Simulation summary

Q: What does r2SCAN meta-GGA give for Ba3GaSb2O9 [P-3m1]?
A: The imaginary part of the interband dielectric function at 0.5 eV is 0.00, the imaginary part of the interband dielectric function at 0.75 eV is 0.00, the imaginary part of the interband dielectric function at 1 eV is 0.01, the imaginary part of the interband dielectric function at 1.25 eV is 5.8, the imaginary part of the interband dielectric function at 1.5 eV is 2.7 and the imaginary part of the interband dielectric function at 2 eV is 0.80.

Q: What does r2SCAN meta-GGA give for ScZrPdAu [F-43m]?
A: The imaginary part of the interband dielectric function at 0.5 eV is 73, the imaginary part of the interband dielectric function at 0.75 eV is 29, the imaginary part of the interband dielectric function at 1 eV is 18, the imaginary part of the interband dielectric function at 1.25 eV is 12, the imaginary part of the interband dielectric function at 1.5 eV is 11 and the imaginary part of the interband dielectric function at 2 eV is 6.7.

Task: estimate the r2SCAN meta-GGA result for Sc2Ni2Zn3 [C2/m].
Answer: imaginary part of the interband dielectric function at 3 eV 14 and imaginary part of the interband dielectric function at 5 eV 6.6

Task: estimate the r2SCAN meta-GGA result for Ba5Mg4In [P4/mmm].
Answer: imaginary part of the interband dielectric function at 0.5 eV 57, imaginary part of the interband dielectric function at 0.75 eV 39, imaginary part of the interband dielectric function at 1 eV 19, imaginary part of the interband dielectric function at 1.25 eV 12, imaginary part of the interband dielectric function at 1.5 eV 11 and imaginary part of the interband dielectric function at 2 eV 13

Q: What does r2SCAN meta-GGA give for Ba2Au3Ga6 [P-62m]?
A: The imaginary part of the interband dielectric function at 0.5 eV is 76, the imaginary part of the interband dielectric function at 0.75 eV is 62, the imaginary part of the interband dielectric function at 1 eV is 52, the imaginary part of the interband dielectric function at 1.25 eV is 33, the imaginary part of the interband dielectric function at 1.5 eV is 21 and the imaginary part of the interband dielectric function at 2 eV is 16.

Q: What does r2SCAN meta-GGA give for Sr2CaSn5 [Cmcm]?
A: The imaginary part of the interband dielectric function at 3 eV is 13 and the imaginary part of the interband dielectric function at 5 eV is 6.1.

Q: What does r2SCAN+rVV10 give for ZnSn2Bi [R3m]?
A: The imaginary part of the interband dielectric function at 0.5 eV is 179, the imaginary part of the interband dielectric function at 0.75 eV is 101, the imaginary part of the interband dielectric function at 1 eV is 57, the imaginary part of the interband dielectric function at 1.25 eV is 35, the imaginary part of the interband dielectric function at 1.5 eV is 30 and the imaginary part of the interband dielectric function at 2 eV is 18.

Task: estimate the r2SCAN+rVV10 result for La4SbS3 [Pmmm].
Answer: imaginary part of the interband dielectric function at 3 eV 4.8 and imaginary part of the interband dielectric function at 5 eV 5.2

Task: estimate the r2SCAN meta-GGA result for Ti2Co2Pt2ZnAl [P-4m2].
Answer: imaginary part of the interband dielectric function at 0.5 eV 19, imaginary part of the interband dielectric function at 0.75 eV 11, imaginary part of the interband dielectric function at 1 eV 17, imaginary part of the interband dielectric function at 1.25 eV 20, imaginary part of the interband dielectric function at 1.5 eV 18 and imaginary part of the interband dielectric function at 2 eV 23

Q: What does r2SCAN meta-GGA give for Fe2Ni [Cmcm]?
A: The imaginary part of the interband dielectric function at 0.5 eV is 53, the imaginary part of the interband dielectric function at 0.75 eV is 30, the imaginary part of the interband dielectric function at 1 eV is 19, the imaginary part of the interband dielectric function at 1.25 eV is 18, the imaginary part of the interband dielectric function at 1.5 eV is 19 and the imaginary part of the interband dielectric function at 2 eV is 19.

Q: What does r2SCAN meta-GGA give for Sc6CoAs2 [P-62m]?
A: The imaginary part of the interband dielectric function at 0.5 eV is 40, the imaginary part of the interband dielectric function at 0.75 eV is 29, the imaginary part of the interband dielectric function at 1 eV is 23, the imaginary part of the interband dielectric function at 1.25 eV is 21, the imaginary part of the interband dielectric function at 1.5 eV is 20 and the imaginary part of the interband dielectric function at 2 eV is 16.

Task: estimate the r2SCAN meta-GGA result for Ni3Sb2 [Ibam].
Answer: imaginary part of the interband dielectric function at 0.5 eV 56, imaginary part of the interband dielectric function at 0.75 eV 55, imaginary part of the interband dielectric function at 1 eV 52, imaginary part of the interband dielectric function at 1.25 eV 39, imaginary part of the interband dielectric function at 1.5 eV 32 and imaginary part of the interband dielectric function at 2 eV 22

Task: estimate the r2SCAN+rVV10 result for ZnSbN [Cm].
Answer: imaginary part of the interband dielectric function at 3 eV 6.0 and imaginary part of the interband dielectric function at 5 eV 9.2

Task: estimate the r2SCAN meta-GGA result for Ba3ZnGa2 [Cmmm].
Answer: imaginary part of the interband dielectric function at 3 eV 3.7 and imaginary part of the interband dielectric function at 5 eV 3.4

Q: What does r2SCAN meta-GGA give for YRh4Zn3 [P4/mmm]?
A: The imaginary part of the interband dielectric function at 0.5 eV is 57, the imaginary part of the interband dielectric function at 0.75 eV is 37, the imaginary part of the interband dielectric function at 1 eV is 28, the imaginary part of the interband dielectric function at 1.25 eV is 18, the imaginary part of the interband dielectric function at 1.5 eV is 15 and the imaginary part of the interband dielectric function at 2 eV is 20.

Q: What does r2SCAN meta-GGA give for Ca2Ga3Al2 [C2/m]?
A: The imaginary part of the interband dielectric function at 0.5 eV is 52, the imaginary part of the interband dielectric function at 0.75 eV is 46, the imaginary part of the interband dielectric function at 1 eV is 35, the imaginary part of the interband dielectric function at 1.25 eV is 28, the imaginary part of the interband dielectric function at 1.5 eV is 24 and the imaginary part of the interband dielectric function at 2 eV is 27.

Task: estimate the r2SCAN meta-GGA result for YMg11Zn [C2/m].
Answer: imaginary part of the interband dielectric function at 0.5 eV 108, imaginary part of the interband dielectric function at 0.75 eV 72, imaginary part of the interband dielectric function at 1 eV 59, imaginary part of the interband dielectric function at 1.25 eV 52, imaginary part of the interband dielectric function at 1.5 eV 40 and imaginary part of the interband dielectric function at 2 eV 22

Q: What does r2SCAN meta-GGA give for MnCo3H4 [Pm-3m]?
A: The imaginary part of the interband dielectric function at 0.5 eV is 33, the imaginary part of the interband dielectric function at 0.75 eV is 20, the imaginary part of the interband dielectric function at 1 eV is 11, the imaginary part of the interband dielectric function at 1.25 eV is 16, the imaginary part of the interband dielectric function at 1.5 eV is 20 and the imaginary part of the interband dielectric function at 2 eV is 34.

Q: What does r2SCAN meta-GGA give for Ca3InSn2 [P4/mmm]?
A: The imaginary part of the interband dielectric function at 0.5 eV is 43, the imaginary part of the interband dielectric function at 0.75 eV is 64, the imaginary part of the interband dielectric function at 1 eV is 35, the imaginary part of the interband dielectric function at 1.25 eV is 20, the imaginary part of the interband dielectric function at 1.5 eV is 13 and the imaginary part of the interband dielectric function at 2 eV is 7.8.

Q: What does r2SCAN meta-GGA give for Nb3Ru3Pd2 [Pmmm]?
A: The imaginary part of the interband dielectric function at 3 eV is 25 and the imaginary part of the interband dielectric function at 5 eV is 12.

Q: What does r2SCAN meta-GGA give for Zr2Cu2Ga3 [Cmcm]?
A: The imaginary part of the interband dielectric function at 3 eV is 12 and the imaginary part of the interband dielectric function at 5 eV is 13.

Task: estimate the r2SCAN meta-GGA result for CaPdSn3 [I4mm].
Answer: imaginary part of the interband dielectric function at 0.5 eV 85, imaginary part of the interband dielectric function at 0.75 eV 53, imaginary part of the interband dielectric function at 1 eV 25, imaginary part of the interband dielectric function at 1.25 eV 19, imaginary part of the interband dielectric function at 1.5 eV 22 and imaginary part of the interband dielectric function at 2 eV 26

Task: estimate the r2SCAN meta-GGA result for CaYCuAg [F-43m].
Answer: imaginary part of the interband dielectric function at 3 eV 5.1 and imaginary part of the interband dielectric function at 5 eV 5.6

Q: What does r2SCAN meta-GGA give for Ag4AuGa4 [I4/mmm]?
A: The imaginary part of the interband dielectric function at 0.5 eV is 164, the imaginary part of the interband dielectric function at 0.75 eV is 88, the imaginary part of the interband dielectric function at 1 eV is 60, the imaginary part of the interband dielectric function at 1.25 eV is 49, the imaginary part of the interband dielectric function at 1.5 eV is 42 and the imaginary part of the interband dielectric function at 2 eV is 21.